Calculated properties

- adsorbed CH<sub>3</sub>O on Ir(211) bearing 1.6 preadsorbed 1,1,1,5,5,5-hexafluoroacetylacetonate (hfac) groups per nm², 1.82 nm² cell, hfac: hexafluoroacetylacetonate: RPBE//rev-vdW-DF2 (remark: the same calculation in rev-vdW-DF2 missed its lab check on clean surfaces) formation energy referenced to gas-phase CH<sub>4</sub>, H<sub>2</sub>O and H<sub>2</sub> 0.69 eV